Computed values

With HSE12s, we obtain for tetragonal Hf1 In2 Pt12 Zr1 in I4/mmm an average DOS within approximately ±0.4 eV of the Fermi level of 0.387 states/eV per atom.
With r2SCAN+rVV10, we obtain for orthorhombic Co1 Ta1 in Pmma (on the lattice of TaIr) an average DOS within approximately ±0.4 eV of the Fermi level of 1.060 states/eV per atom.
Calculations on orthorhombic Al1 Ga6 N1 Sb6 in Imm2 with r2SCAN yield an average DOS within approximately ±0.4 eV of the Fermi level of 0.076 states/eV per atom.
With SCAN, we obtain for AgAuAl in Amm2 an average DOS within approximately ±0.4 eV of the Fermi level of 0.231 states/eV per atom.
With BEEF-vdW, we obtain for NiSn2 in Fmmm an average DOS within approximately ±0.4 eV of the Fermi level of 0.456 states/eV per atom.
With HSE06, we obtain for trigonal Co1 Ni4 Ru2 Si4 in P3m1 (on the lattice of CoNi4Ru2Ge4) an average DOS within approximately ±0.4 eV of the Fermi level of 0.484 states/eV per atom.
Calculations on orthorhombic Cu1 Pd2 Sn1 in Pmma with PBEsol yield an average DOS within approximately ±0.4 eV of the Fermi level of 0.443 states/eV per atom.
With PBEsol, we obtain for orthorhombic Fe13 Ga3 in Amm2 an average DOS within approximately ±0.4 eV of the Fermi level of 0.890 states/eV per atom, a spin polarisation near the Fermi level of -18.39 % and a largest atomic spin magnetic moment of 2.365 Bohr magnetons.
Calculations on orthorhombic Ir1 O4 Ru1 in Pmn2<sub>1</sub> (-1.2% biaxial strain in the (001) plane) with LDA (remark: doubtful: the average over energy may be far from the value at the Fermi level itself, and can even change the other way) yield an average DOS within approximately ±0.4 eV of the Fermi level of 0.561 states/eV per atom.
With r2SCAN+D3(BJ), we obtain for trigonal Nb1 S5 Te3 W3 in P3m1 (+3% biaxial strain in the (0001) plane, other dimensions held) an average DOS within approximately ±0.4 eV of the Fermi level of 0.242 states/eV per atom, a ΔE vs. the undeformed cell of 24.57 meV per atom and an avg. in-plane stress (+ = tension) of 6.193 GPa.
Calculations on tetragonal P1 Pt8 Sc2 in P4/mmm (at 4.5 GPa) with LDA yield an average DOS within approximately ±0.4 eV of the Fermi level of 0.379 states/eV per atom.
With optPBE-vdW, we obtain for HfTiPt9In in I4/mmm (at 2 GPa) an average DOS within approximately ±0.4 eV of the Fermi level of 0.440 states/eV per atom.
Calculations on cubic Al1 Co2 Mo1 in Fm-3m (spins up-up-down-down) with PBEsol yield an average DOS within approximately ±0.4 eV of the Fermi level of 1.080 states/eV per atom, a largest atomic spin magnetic moment of 0.930 Bohr magnetons and an E − E(parallel-spin start) of 31.57 meV per Co atom.
Calculations on Ni2AuCuIn8 in P422 (+2.25% shear strain between [001] and [110]) with r2SCAN+SOC yield an average DOS within approximately ±0.4 eV of the Fermi level of 0.404 states/eV per atom.
Calculations on monoclinic Al7 Cu4 Ni1 Rh2 in C2/m (on the lattice of Ru4Rh2NiAl7) with HSE06 yield an average DOS within approximately ±0.4 eV of the Fermi level of 0.235 states/eV per atom.
With HSE06, we obtain for cubic Cu3 Ir1 Zn8 in Pm-3m an average DOS within approximately ±0.4 eV of the Fermi level of 0.321 states/eV per atom.
Calculations on orthorhombic Fe3 In2 Si4 in Cmcm with LDA yield an average DOS within approximately ±0.4 eV of the Fermi level of 0.434 states/eV per atom.
With PBEsol, we obtain for orthorhombic Ga1 Zn3 Zr2 in Fmmm an average DOS within approximately ±0.4 eV of the Fermi level of 0.518 states/eV per atom.
With PBEsol, we obtain for tetragonal Co4 Pd4 Pt1 Ru4 in I4/m (on the lattice of Co4Pd4PtNi4) an average DOS within approximately ±0.4 eV of the Fermi level of 1.235 states/eV per atom, a spin polarisation near the Fermi level of -20.25 % and a largest atomic spin magnetic moment of 1.275 Bohr magnetons.
Calculations on trigonal Mo1 O6 Ti1 V1 in P-31c (on the lattice of TiMoTaO6) with PBEsol yield an average DOS within approximately ±0.4 eV of the Fermi level of 0.490 states/eV per atom, a spin polarisation near the Fermi level of 63.52 % and a largest atomic spin magnetic moment of 1.474 Bohr magnetons.
With r2SCAN, we obtain for cubic Al1 Co8 Fe4 Si3 in Pm-3m (+3% biaxial strain in the (001) plane) an average DOS within approximately ±0.4 eV of the Fermi level of 0.240 states/eV per atom, a spin polarisation near the Fermi level of 30.14 % and a largest atomic spin magnetic moment of 3.066 Bohr magnetons.
With vdW-DF3-opt2, we obtain for TiNbRh6In4 in Cmmm an average DOS within approximately ±0.4 eV of the Fermi level of 0.698 states/eV per atom.
With PBEsol, we obtain for orthorhombic Cu2 Gd1 O8 Y3 in Amm2 (+2% uniaxial strain along [010], other dimensions held) an average DOS within approximately ±0.4 eV of the Fermi level of 0.135 states/eV per atom, a spin polarisation near the Fermi level of 7.71 %, a largest atomic spin magnetic moment of 6.844 Bohr magnetons, a ΔE vs. the undeformed cell of 5.627 meV per atom and a σ<sub>uniaxial</sub> (tensile > 0) of 7.299 GPa.
With r2SCAN, we obtain for Li2MgY3S6 in C2/m (+2.25% shear strain between [001] and [010]) an average DOS within approximately ±0.4 eV of the Fermi level of 0.228 states/eV per atom, a ΔE vs. the undeformed cell of 1.175 meV per atom and a τ of 0.838 GPa.